Relaxed structures from a DFT study of these cases:
- C on O's site with added H near the interface of amorphous Al2O3 on amorphous In3GaZn2O8
- C on O's site near the interface of amorphous Al2O3 on amorphous In3GaZn2O8

They can include metastable forms and reference structures, such as a clean host or a free molecule. Learned potentials proposed many of the starting structures, and made any amorphous part.

A periodic cell (Al52CGa10HIn30O157Zn20, charge -1), relaxed in r2SCAN:
271
Lattice="11 0 0 0 11 0 0 0 26.1985" pbc="T T T"
O 7.536 9.493 0.218
O 0.306 10.095 0.196
In 8.167 3.524 0.401
O 5.496 7.155 0.593
Zn 3.581 0.282 0.737
In 2.523 3.668 0.664
Zn 6.907 0.257 0.776
O 9.141 5.207 0.936
Ga 5.683 5.255 1.038
O 5.922 3.159 1.145
In 9.391 9.212 1.087
In 3.451 7.463 1.194
O 1.325 7.81 1.158
In 10.922 6.23 1.286
O 3.783 5.222 1.382
Zn 0 2.239 1.637
O 9.137 2.234 1.656
O 3.319 1.956 1.794
O 3.293 9.633 1.75
Zn 1.343 9.741 2.016
O 9.326 7.56 2.347
O 5.857 0.077 2.395
O 1.284 3.444 2.497
O 0.862 0.673 2.64
O 8.866 10.577 2.598
O 6.537 5.582 2.684
Zn 8.456 5.7 2.702
In 5.24 2.064 2.808
O 4.174 7.183 3.241
Ga 2.235 1.776 3.397
Zn 3.984 5.11 3.356
O 0.365 6.302 3.376
Zn 8.82 2.673 3.492
O 0.221 9.333 3.626
In 4.339 9.662 3.558
Ga 10.322 10.986 3.666
O 7.09 1.977 3.914
O 9.334 4.448 3.985
Ga 10.191 7.627 4.044
In 7.277 10.737 4.146
O 3.651 0.635 4.168
O 4.609 3.522 4.178
O 6.158 8.979 4.235
In 0.564 4.437 4.308
In 6.316 6.906 4.419
O 10.03 1.529 4.583
O 2.576 5.337 4.867
Zn 3.189 7.112 4.932
O 8.446 7.107 4.941
O 1.726 2.596 5
O 3.093 8.982 5.228
Zn 1.193 9.321 5.38
O 8.904 10.219 5.51
In 6.277 2.893 5.613
O 6.715 5.038 5.64
O 10.772 7.993 5.82
Zn 4.279 0.538 6.017
O 6.32 0.502 5.971
In 8.843 5.036 6.001
In 3.086 3.866 6.186
O 4.947 6.986 6.173
O 10.963 4.841 6.284
In 9.208 1.105 6.469
Zn 1.195 1.542 6.599
O 4.505 2.414 6.624
O 8.112 2.999 6.705
In 8.813 8.443 6.763
O 1.005 10.634 6.769
H 2.067 7.159 6.865
Zn 0.21 6.53 7.165
Zn 5.759 5.519 7.262
In 4.018 8.382 7.395
O 10.624 2.004 7.595
O 9.229 6.482 7.618
O 4.298 10.443 7.691
O 2.131 2.846 7.784
C 1.864 7.66 7.828
O 7.177 8.826 8.038
In 6.43 10.851 8.021
O 4.151 4.776 8.113
Ga 0.994 9.425 8.179
O 8.377 0.6 8.336
In 4.033 2.619 8.723
In 7.836 2.832 8.832
O 5.995 1.826 8.863
O 6.828 4.893 8.86
O 10.2 9.236 8.867
In 0.396 3.125 9.108
Zn 8.597 5.688 9.258
O 4.63 8.157 9.466
Zn 2.223 6.986 9.593
O 9.455 3.952 9.699
O 1.801 9.863 9.794
In 3.914 10.183 9.954
In 9.376 0.08 10.069
O 3.299 1.205 10.088
In 4.972 5.216 10.079
In 6.686 8.352 10.108
O 6.071 10.432 10.245
O 1.855 3.782 10.425
Ga 10.241 8.097 10.382
O 10.818 1.492 10.46
O 8.559 7.26 10.459
Zn 1.467 0.553 10.655
O 4.713 3.286 10.747
O 0.541 6.88 10.726
O 8.016 1.675 10.825
Zn 6.026 1.574 10.882
O 3.246 6.262 11.03
O 6.099 6.482 11.258
Ga 3.067 2.74 11.552
O 9.901 9.559 11.555
In 9.322 2.905 11.823
In 1.461 5.292 11.927
O 3.733 9.602 12.053
Zn 7.937 6.327 12.15
In 4.489 7.546 12.182
O 2.104 1.319 12.344
O 10.864 4.007 12.495
O 6.294 8.679 12.545
O 5.324 1.298 12.688
O 8.05 4.492 12.652
Zn 5.515 10.419 12.783
O 2.921 4.047 12.877
O 10.033 1.406 13.344
Ga 9.927 8.974 13.308
O 8.702 7.565 13.509
Ga 0.856 1.446 13.63
In 2.443 9.452 13.646
O 0.619 8.359 13.763
O 3.465 7.533 13.961
O 0.935 5.635 14.103
Ga 5.892 2.086 14.21
Al 10.964 4.2 14.222
O 5.712 3.931 14.269
Al 7.561 4.198 14.314
Zn 3.893 4.556 14.329
O 7.701 2.405 14.531
In 7.11 8.506 14.522
O 1.31 10.935 14.587
O 6.317 10.429 14.67
O 0.935 2.86 14.798
O 9.403 9.92 14.833
Al 0.744 7.085 14.986
In 9.166 1.075 15.236
O 9.474 4.459 15.169
O 7.302 5.693 15.377
O 3.069 9.376 15.718
Al 3.656 7.636 15.819
O 5.24 1.576 15.928
O 4.051 5.766 15.894
O 10.213 7.251 15.898
O 5.625 7.677 15.914
Al 8.962 5.992 16.014
O 1.944 6.907 16.232
Al 6.137 0.063 16.28
O 2.996 3.528 16.331
Al 9.753 8.96 16.315
Al 1.822 10.514 16.269
Al 5.771 5.846 16.385
Al 1.243 2.643 16.557
O 8.074 8.439 16.612
Al 2.376 5.2 16.693
O 7.821 0.383 16.791
O 10.397 2.047 16.751
O 2.07 1.127 16.888
O 0.28 9.72 16.942
Al 4.53 2.869 16.959
O 0.636 4.338 17.052
O 5.722 4.185 17.234
Al 9.771 3.613 17.349
O 5.488 9.848 17.387
Al 6.528 8.279 17.473
O 8.876 5.195 17.598
O 8.029 2.899 17.806
O 3.868 7.747 17.87
O 6.597 6.42 17.965
Al 7.248 4.46 18.127
O 2.584 10.249 18.228
Al 7.902 1.242 18.33
Al 4.083 9.403 18.341
O 4.198 2.033 18.456
O 2.533 5.319 18.455
Al 2.534 1.135 18.713
Al 0.824 9.631 18.676
O 1.424 2.593 18.783
Al 2.699 6.979 18.947
Al 1.076 4.397 19.07
O 6.457 0.626 19.161
O 10.185 3.518 19.17
O 1.312 8.014 19.17
O 6.809 8.572 19.235
O 10.133 9.111 19.275
O 9.303 0.902 19.363
O 0.771 0.232 19.545
Al 10.863 1.874 19.502
O 0.015 5.784 19.452
Al 7.184 6.842 19.69
O 7.47 4.759 19.881
Al 9.41 5.061 19.943
Al 10.639 7.462 19.919
Al 5.059 1.569 19.965
O 8.893 6.835 20.053
O 4.509 9.383 20.139
Al 6.354 10.021 20.28
Al 9.445 10.374 20.256
O 3.325 0.907 20.403
O 3.393 6.811 20.562
O 1.781 4.342 20.914
O 5.897 6.423 20.863
O 5.884 2.863 20.961
O 7.943 10.227 21.071
O 0.399 1.933 21.254
Al 6.104 4.667 21.313
Al 4.791 7.789 21.314
O 5.543 0.392 21.376
Al 0.919 0.221 21.451
O 2.041 9.847 21.536
Al 3.76 10.504 21.47
O 9.817 4.654 21.637
Al 2.9 5.519 21.645
O 0.12 7.457 21.637
O 10.381 10.422 21.727
O 6.135 8.808 21.971
Al 1.309 3.122 22.102
O 4.322 4.591 22.189
Al 6.469 1.704 22.296
Al 1.672 8.181 22.396
Al 0.077 5.778 22.54
O 3.583 8.3 22.596
O 8.132 2.3 22.677
Al 7.521 9.586 22.658
O 7.152 4.87 22.823
O 1.852 6.323 22.82
O 2.72 2.423 22.978
Al 8.781 4.091 22.966
O 3.949 10.924 23.274
O 0.975 0.452 23.405
O 0.611 4.062 23.385
Al 10.405 10.007 23.419
Al 4.094 3.413 23.496
O 8.94 8.902 23.481
O 6.994 0.094 23.556
O 5.537 2.4 23.672
O 9.789 5.905 23.787
Al 2.617 0.869 23.855
O 0.717 8.844 23.866
O 4.962 6.441 24.028
Al 6.5 5.763 24.232
Al 4.097 7.901 24.227
Al 8.497 1.512 24.254
Al 5.375 10.789 24.329
Al 9.198 7.386 24.444
O 9.788 0.328 24.547
O 9.292 3.352 24.595
O 5.35 9.091 24.808
O 7.504 7.107 24.861
Al 0.007 3.834 25.013
Al 0.496 0.599 25.33
O 3.932 3.38 25.274
O 2.786 8.045 25.367
O 2.311 0.567 25.52
O 7.4 1.786 25.632
Al 5.61 2.579 25.586
O 6.494 4.588 25.555
Al 1.016 8.469 25.633
O 5.139 0.749 25.798
O 10.248 7.773 25.813
Al 6.501 8.213 25.845
O 0.428 2.301 25.863
O 0.904 4.885 26.127

A periodic cell (Al52CGa10HIn30O157Zn20, charge +3), relaxed in r2SCAN:
271
Lattice="11 0 0 0 11 0 0 0 26.1985" pbc="T T T"
O 0.334 10.048 0.236
O 7.554 9.388 0.284
In 8.28 3.36 0.364
In 2.586 3.779 0.564
Zn 6.819 0.148 0.679
Zn 3.558 0.374 0.731
O 5.601 7.11 0.67
O 9.209 5.067 0.92
In 9.428 9.072 1.036
Ga 5.79 5.217 1.05
In 0.038 6.029 1.081
In 3.517 7.423 1.098
O 6.007 3.147 1.199
O 1.348 7.689 1.207
O 3.901 5.199 1.413
Zn 0.026 2.608 1.609
O 3.273 9.71 1.71
O 3.284 2.121 1.871
O 9.186 2.2 1.871
Zn 1.362 9.651 1.944
O 0.942 4.26 2.246
O 5.9 0.149 2.365
O 9.669 7.333 2.353
O 0.868 0.887 2.506
Zn 8.55 5.571 2.657
O 8.973 10.317 2.718
In 5.295 2.109 2.845
O 6.628 5.64 2.766
O 3.828 7.28 3.183
Ga 10.429 0.173 3.431
Ga 2.363 1.563 3.405
Zn 4.095 5.268 3.394
In 4.243 9.483 3.545
Zn 8.79 2.656 3.678
O 0.335 9.487 3.706
Ga 10.154 7.966 4.01
O 6.134 8.919 4
In 7.269 10.636 3.976
O 7.055 1.842 4.142
O 9.431 4.479 4.069
O 3.691 0.506 4.173
O 4.728 3.637 4.24
In 0.629 4.531 4.312
In 6.636 6.965 4.493
Zn 2.401 7.213 4.542
O 9.996 1.371 4.717
O 1.764 2.66 4.756
O 2.619 5.321 4.819
O 0.441 6.869 4.759
O 8.599 7.825 4.968
O 3.088 8.852 5.299
Zn 1.277 9.589 5.481
O 6.999 5.024 5.647
In 6.274 3.018 5.676
In 3.257 3.842 6.071
O 7.668 10.548 6.079
Zn 3.732 0.398 6.165
In 8.982 4.666 6.213
O 5.662 7.152 6.317
Zn 1.158 1.763 6.38
O 0.061 4.483 6.363
O 4.545 2.179 6.52
O 10.528 9.698 6.491
In 9.23 0.862 6.593
O 8.134 2.781 6.73
Zn 0.073 6.388 6.71
O 1.894 10.958 6.68
In 8.737 8.61 6.977
In 4.288 8.317 7.224
Zn 6.062 5.596 7.327
O 9.264 6.525 7.41
O 1.364 7.597 7.469
O 2.121 2.955 7.649
O 4.613 10.363 7.556
C 2.49 7.119 7.728
O 10.932 1.215 7.793
O 4.364 4.68 7.892
Ga 0.544 10.331 8.052
In 6.57 10.836 8.136
H 2.499 6.099 8.166
O 7.232 8.836 8.341
O 8.412 0.723 8.532
In 4.017 2.59 8.638
O 5.988 1.818 8.823
In 7.823 2.853 8.927
O 6.925 4.897 8.923
In 0.432 2.969 9.103
O 9.597 3.981 9.108
O 10.086 9.47 9.063
Zn 8.724 5.742 9.177
O 4.608 8.202 9.406
O 1.764 9.838 9.455
In 3.979 10.204 9.809
O 3.259 1.139 9.93
In 4.861 5.265 9.998
In 9.29 0.161 10.332
In 6.614 8.333 10.28
O 1.866 3.772 10.356
O 8.563 7.207 10.45
Zn 2.161 8.063 10.438
Ga 10.134 8.217 10.442
O 6.055 10.49 10.384
O 10.878 1.442 10.522
O 4.645 3.296 10.644
Zn 1.528 0.476 10.665
O 0.522 7.094 10.757
Zn 5.946 1.658 10.883
O 7.962 1.822 10.915
O 3.164 6.361 10.912
O 6.038 6.436 11.248
Ga 3.03 2.817 11.55
O 3.257 9.252 11.728
O 9.759 9.591 11.689
In 1.414 5.331 11.801
Zn 7.948 6.312 12.145
In 9.148 2.827 12.236
O 2.163 1.336 12.306
In 4.443 7.401 12.268
O 10.79 4.011 12.403
O 6.156 8.664 12.544
O 7.912 4.503 12.632
O 5.282 1.284 12.684
Zn 5.741 10.477 12.735
O 2.945 4.17 12.8
O 10.062 1.284 13.369
Ga 9.899 8.966 13.411
O 8.626 7.58 13.496
Ga 0.898 1.431 13.609
In 2.453 9.426 13.656
O 0.604 8.372 13.771
O 0.915 5.682 13.977
O 3.451 7.533 14.005
Al 10.966 4.248 14.142
Ga 5.886 2.07 14.211
O 5.675 3.896 14.303
Al 7.504 4.23 14.325
O 7.744 2.39 14.36
Zn 3.824 4.483 14.387
In 7.072 8.453 14.579
O 1.363 10.943 14.565
O 0.926 2.89 14.72
O 6.377 10.422 14.65
O 9.393 9.908 14.911
O 9.433 4.502 15.011
Al 0.731 7.074 14.965
In 9.149 1.035 15.281
O 7.266 5.702 15.381
O 3.07 9.364 15.717
O 5.255 1.55 15.911
O 4.035 5.755 15.915
O 10.192 7.231 15.871
Al 3.635 7.619 15.869
O 5.604 7.664 15.939
Al 8.956 5.958 15.982
O 1.914 6.87 16.217
Al 6.132 0.03 16.277
O 2.998 3.511 16.266
Al 1.825 10.502 16.274
Al 5.748 5.829 16.415
Al 9.746 8.924 16.377
Al 1.217 2.634 16.493
O 8.057 8.414 16.638
O 10.386 2.053 16.7
Al 2.365 5.179 16.7
O 7.798 0.379 16.805
O 2.043 1.129 16.867
Al 4.526 2.846 16.943
O 0.29 9.693 16.939
O 0.631 4.305 17.041
O 5.721 4.154 17.23
Al 9.768 3.563 17.421
O 5.485 9.828 17.39
O 8.872 5.138 17.548
Al 6.519 8.255 17.504
O 8.024 2.859 17.827
O 3.845 7.739 17.864
O 6.589 6.39 17.982
Al 7.245 4.429 18.127
O 2.579 10.241 18.209
Al 4.076 9.393 18.35
Al 7.882 1.208 18.363
O 4.181 1.999 18.43
O 2.535 5.289 18.449
Al 2.517 1.115 18.694
Al 0.821 9.592 18.67
O 1.403 2.555 18.801
Al 2.696 6.949 18.948
Al 1.099 4.356 19.086
O 6.44 0.589 19.195
O 10.169 3.475 19.212
O 1.311 7.982 19.184
O 6.797 8.542 19.26
O 10.124 9.066 19.259
O 9.3 0.859 19.369
O 0.762 0.179 19.549
Al 10.86 1.828 19.529
O 0.024 5.729 19.491
Al 7.189 6.812 19.699
Al 5.026 1.536 19.944
O 7.471 4.723 19.883
Al 10.643 7.421 19.929
Al 9.406 5.029 19.98
O 8.898 6.799 20.049
O 4.504 9.361 20.151
Al 6.352 9.991 20.305
Al 9.444 10.324 20.258
O 3.316 0.875 20.395
O 3.416 6.776 20.544
O 5.849 2.839 20.934
O 1.853 4.279 20.874
O 5.914 6.399 20.886
O 7.944 10.189 21.09
O 0.412 1.868 21.269
Al 6.093 4.643 21.294
Al 4.798 7.767 21.292
Al 0.918 0.156 21.43
O 5.52 0.357 21.413
Al 3.754 10.482 21.481
Al 2.931 5.479 21.624
O 2.051 9.806 21.567
O 9.753 4.647 21.688
O 0.117 7.404 21.653
O 10.385 10.366 21.735
Al 1.394 3.045 22.041
O 6.13 8.778 22
Al 6.422 1.693 22.237
O 4.349 4.575 22.215
Al 1.683 8.115 22.391
Al 0.118 5.707 22.536
O 8.114 2.136 22.618
O 3.601 8.227 22.601
Al 7.554 9.504 22.662
O 7.144 4.764 22.815
O 1.885 6.27 22.797
Al 8.707 3.865 22.87
O 2.765 2.355 22.979
O 0.645 3.981 23.267
O 3.918 10.86 23.319
Al 10.454 9.968 23.431
O 0.945 0.39 23.466
Al 4.124 3.366 23.487
O 8.984 8.832 23.487
O 7.034 10.985 23.633
O 5.575 2.351 23.674
Al 2.59 0.827 23.882
O 0.742 8.777 23.883
O 10.046 5.843 23.958
Al 8.397 1.291 24.2
Al 6.551 5.67 24.236
O 5.018 6.396 24.167
Al 4.127 7.851 24.215
Al 5.367 10.734 24.325
Al 9.28 7.313 24.415
O 9.245 3.316 24.518
O 9.768 0.24 24.597
Al 10.948 3.914 24.847
O 5.364 9.043 24.848
O 7.582 7.015 24.851
O 4.007 3.374 25.274
Al 0.439 0.652 25.366
O 2.811 8.015 25.377
O 2.257 0.712 25.577
Al 5.668 2.582 25.581
O 6.568 4.495 25.572
Al 1.04 8.413 25.622
O 7.424 1.694 25.651
O 5.131 0.734 25.795
O 1.064 4.909 25.838
O 10.282 7.713 25.837
Al 6.542 8.119 25.806
O 0.275 2.379 25.87

A periodic cell (Al52CGa10HIn30O157Zn20, charge +1), relaxed in r2SCAN:
271
Lattice="11 0 0 0 11 0 0 0 26.1985" pbc="T T T"
O 7.528 9.425 0.244
O 0.303 10.017 0.235
In 8.229 3.387 0.4
In 2.574 3.809 0.604
Zn 6.807 0.18 0.7
Zn 3.538 0.397 0.747
O 5.567 7.144 0.655
O 9.158 5.096 0.93
In 9.389 9.052 1.005
Ga 5.771 5.254 1.057
In 0.003 6.015 1.078
In 3.492 7.453 1.123
O 5.972 3.161 1.203
O 1.311 7.677 1.189
O 3.885 5.229 1.42
Zn 0.013 2.611 1.649
O 3.246 9.719 1.706
O 3.251 2.136 1.88
O 9.166 2.233 1.873
Zn 1.34 9.629 1.967
O 0.933 4.273 2.238
O 9.631 7.35 2.325
O 5.867 0.186 2.373
O 0.851 0.896 2.507
O 8.927 10.333 2.647
Zn 8.526 5.577 2.689
O 6.608 5.67 2.755
In 5.261 2.144 2.886
O 3.848 7.305 3.194
Ga 10.38 0.175 3.386
Ga 2.331 1.589 3.437
Zn 4.118 5.313 3.418
In 4.268 9.536 3.534
Zn 8.76 2.682 3.698
O 0.289 9.508 3.708
O 6.178 8.93 3.9
Ga 10.15 7.963 3.982
In 7.269 10.685 3.997
O 9.448 4.492 4.066
O 3.674 0.556 4.191
O 7.017 1.89 4.15
O 4.735 3.68 4.265
In 0.655 4.602 4.337
In 6.626 7.003 4.521
O 0.471 6.87 4.634
Zn 2.447 7.264 4.627
O 9.864 1.326 4.655
O 1.73 2.698 4.77
O 2.653 5.352 4.819
O 8.626 7.811 4.986
O 3.073 8.985 5.211
Zn 1.236 9.632 5.492
O 7.009 5.074 5.622
In 6.264 3.038 5.742
In 3.28 3.886 6.11
O 7.595 10.583 6.086
Zn 3.659 0.339 6.221
In 9.008 4.711 6.209
O 0.089 4.685 6.385
O 5.753 7.27 6.39
Zn 1.167 1.817 6.451
O 4.524 2.14 6.5
O 10.39 9.862 6.533
In 9.268 0.821 6.609
Zn 0.106 6.579 6.716
O 8.113 2.853 6.759
O 1.769 10.979 6.798
In 8.705 8.608 6.999
O 1.182 8.1 7.204
Zn 6.116 5.649 7.337
H 2.345 6.353 7.253
In 4.231 8.247 7.339
O 9.267 6.521 7.472
O 10.668 1.967 7.551
O 4.566 10.317 7.612
O 2.204 2.993 7.686
C 2.317 7.327 7.763
O 4.451 4.681 7.87
Ga 0.694 9.785 8.073
In 6.539 10.824 8.155
O 7.28 8.855 8.412
O 8.453 0.635 8.54
In 4.075 2.563 8.642
O 6.055 1.831 8.768
In 7.91 2.798 8.931
O 6.985 4.894 8.917
In 0.451 3.081 9.104
O 10.156 9.307 9.109
Zn 8.754 5.739 9.26
O 9.555 3.969 9.637
O 4.708 8.13 9.559
O 1.797 9.823 9.582
Zn 2.222 7.138 9.686
In 3.924 10.112 9.895
O 3.302 1.145 9.981
In 5.033 5.198 10.043
In 9.332 0.071 10.327
O 1.882 3.729 10.422
In 6.716 8.354 10.356
O 6.03 10.516 10.354
O 10.845 1.462 10.454
O 8.655 7.196 10.548
Ga 10.292 8.118 10.538
Zn 1.493 0.485 10.598
O 4.72 3.245 10.642
O 0.64 6.944 10.835
Zn 6.002 1.561 10.892
O 7.997 1.739 10.927
O 3.296 6.186 11
O 6.133 6.397 11.329
Ga 3.097 2.682 11.525
O 9.895 9.548 11.724
In 9.355 2.915 11.917
In 1.526 5.247 11.948
O 3.68 9.535 12.003
Zn 7.983 6.258 12.207
In 4.481 7.476 12.183
O 2.111 1.257 12.285
O 10.865 4.08 12.547
O 6.282 8.674 12.527
O 5.24 1.302 12.691
O 8.071 4.445 12.723
Zn 5.442 10.412 12.749
O 2.966 3.974 12.854
O 10.046 1.37 13.328
Ga 9.931 8.911 13.441
Ga 0.881 1.392 13.601
O 8.675 7.521 13.578
In 2.435 9.381 13.637
O 0.621 8.274 13.809
O 3.471 7.493 13.96
Ga 5.88 2.033 14.214
O 1.049 5.561 14.222
O 5.7 3.878 14.292
Al 0.001 4.18 14.291
Al 7.524 4.14 14.361
Zn 3.864 4.459 14.367
O 7.699 2.348 14.531
In 7.088 8.492 14.538
O 6.284 10.405 14.642
O 1.3 10.874 14.552
O 0.941 2.788 14.787
O 9.388 9.889 14.911
Al 0.76 7.034 15.057
In 9.178 1.039 15.247
O 9.512 4.406 15.278
O 7.303 5.621 15.423
O 3.087 9.347 15.702
Al 3.665 7.607 15.824
O 5.233 1.534 15.93
O 4.042 5.735 15.885
O 10.22 7.211 15.945
O 5.625 7.638 15.906
Al 8.944 5.979 16.07
Al 1.826 10.471 16.238
Al 6.125 0.023 16.267
O 3.003 3.49 16.297
O 1.962 6.911 16.3
Al 5.754 5.803 16.395
Al 9.744 8.917 16.388
Al 1.253 2.592 16.556
O 8.066 8.36 16.637
Al 2.378 5.168 16.67
O 7.805 0.339 16.788
O 10.405 2 16.755
O 2.089 1.077 16.855
O 0.299 9.677 16.928
Al 4.524 2.828 16.953
O 0.652 4.303 17.028
O 5.7 4.146 17.246
Al 9.765 3.593 17.289
O 5.495 9.814 17.386
Al 6.509 8.233 17.485
O 8.873 5.173 17.659
O 8.02 2.867 17.775
O 3.899 7.717 17.874
O 6.571 6.384 17.975
Al 7.228 4.417 18.128
O 2.594 10.211 18.228
Al 7.886 1.213 18.316
Al 4.091 9.373 18.343
O 4.185 1.987 18.446
O 2.545 5.273 18.434
Al 0.834 9.583 18.65
Al 2.533 1.086 18.683
O 1.421 2.541 18.731
Al 2.697 6.939 18.911
Al 1.079 4.353 19.03
O 10.19 3.479 19.128
O 6.447 0.605 19.18
O 1.313 7.977 19.172
O 6.79 8.54 19.249
O 10.12 9.07 19.231
O 9.288 0.859 19.344
Al 10.849 1.829 19.442
O 0.761 0.18 19.505
O 0.031 5.742 19.452
Al 7.175 6.806 19.687
O 7.437 4.719 19.881
Al 9.399 5.025 19.869
Al 10.632 7.423 19.895
Al 5.034 1.543 19.955
O 8.888 6.799 20.018
O 4.506 9.367 20.151
Al 9.432 10.326 20.229
Al 6.347 10.003 20.275
O 3.3 0.883 20.405
O 3.396 6.781 20.533
O 1.826 4.274 20.854
O 5.901 6.407 20.885
O 5.84 2.845 20.955
O 7.935 10.192 21.071
O 0.408 1.872 21.205
Al 6.095 4.648 21.295
Al 4.782 7.771 21.288
Al 0.915 0.165 21.376
O 5.523 0.37 21.399
O 2.041 9.811 21.549
Al 3.75 10.489 21.47
O 9.759 4.626 21.585
Al 2.9 5.479 21.601
O 0.09 7.428 21.622
O 10.38 10.377 21.7
Al 1.347 3.053 22.018
O 6.109 8.787 22.01
O 4.32 4.585 22.213
Al 6.436 1.703 22.262
Al 1.656 8.118 22.366
Al 0.053 5.714 22.466
O 8.113 2.223 22.644
O 3.568 8.22 22.595
Al 7.524 9.548 22.653
O 7.135 4.806 22.822
O 1.825 6.256 22.768
Al 8.756 4.001 22.904
O 2.716 2.378 22.99
O 0.563 3.965 23.255
O 3.906 10.881 23.297
O 0.919 0.398 23.444
Al 10.441 9.999 23.402
Al 4.09 3.379 23.487
O 8.957 8.878 23.472
O 7.006 0.045 23.601
O 5.542 2.367 23.68
O 9.828 5.841 23.775
Al 2.562 0.826 23.862
O 0.718 8.788 23.863
Al 8.431 1.393 24.215
Al 6.519 5.699 24.236
O 4.982 6.413 24.161
Al 4.098 7.871 24.214
Al 5.349 10.774 24.319
Al 9.22 7.336 24.363
O 9.757 0.263 24.589
O 9.256 3.3 24.555
O 7.534 7.058 24.842
O 5.327 9.077 24.835
Al 10.989 3.768 24.872
O 3.967 3.387 25.279
Al 0.436 0.598 25.379
O 2.781 8.011 25.375
O 2.252 0.635 25.554
Al 5.635 2.599 25.589
O 6.539 4.526 25.576
Al 1.01 8.399 25.606
O 7.403 1.722 25.654
O 5.11 0.755 25.798
O 1.011 4.875 25.819
O 10.258 7.677 25.779
Al 6.502 8.158 25.798
O 0.303 2.31 25.904
